| Formula | Symmetry | Functional | Result | lab value |
|---|---|---|---|---|
| CoCu2GeS4 | I-42m | PBEsol+DMFT at 600 K, paramagnetic | largest instantaneous local moment along one axis by DMFT 2.85 μB; paramagnet's largest lasting local moment along one axis by DMFT 2.8 μB; gap of the paramagnet by DMFT 1.2 eV | - |
| CrCsIBr2 | P4/mmm | r²SCAN+U+rVV10 | largest atomic moment 3.73 μB; magnetisation 0.29 T; size of the spin polarisation at Fermi level 100 %; lead of parallel spins over the best other order 87 meV per magnetic atom | - |
| monoclinic AgSbS2 | C2/c | HSE06 hybrid DFT | theoretical band gap 2.00 eV | band gap 1.7 eV (miargyrite) |
| CuMn2KP2 | I4/mmm | r2SCAN meta-GGA | theoretical least direct gap 0.96 eV | - |
| V2Rb7F11 | I4/mmm | PET-OMat, harmonic (on a structure that the potential relaxed and DFT didn't) | lowest optical phonon at Γ (negative if imaginary) by a learned potential 25 cm⁻¹; highest phonon at Γ without the LO shift by a learned potential 462 cm⁻¹; lowest phonon among the waves that double the cell (negative if imaginary) by a learned potential 12 cm⁻¹; most imaginary phonon (negative, or 0 if there is none) by a learned potential 0 cm⁻¹; top of the phonon spectrum by a learned potential 506 cm⁻¹; mean phonon frequency by a learned potential 164 cm⁻¹ | - |
| HfCuKTe3 | Cmcm | r²SCAN+rVV10 | density 6.43 g/cm³; cohesive energy 4.11 eV/atom; states at Fermi level 0.029 per eV per atom | - |
| Fe2BaRaO5 | Immm | HSE06 hybrid DFT | theoretical band gap 1.90 eV | - |
| LiMoF4 | Pbcn | r²SCAN+U | volume 11.8 Å³ per atom | - |
| MnCa3SrO5 | Cm | r²SCAN+U | theoretical least direct gap 3.22 eV | - |
| AgBa2WO6 | C2/m | r2SCAN meta-GGA | theoretical band gap 0.37 eV | - |
| Nb2SrO6 | Pmm2 | PBEsol, harmonic | lowest optical phonon at Γ (negative if imaginary) by PBEsol -54 cm⁻¹; highest phonon at Γ without the LO shift by PBEsol 854 cm⁻¹; lowest phonon among the waves that double the cell (negative if imaginary) by PBEsol -37 cm⁻¹; most imaginary phonon (negative, or 0 if there is none) by PBEsol -54 cm⁻¹; top of the phonon spectrum by PBEsol 956 cm⁻¹ | - |
| Li3Tl | Fm-3m | r2SCAN meta-GGA | net magnetic moment 0.00 μB per atom | - |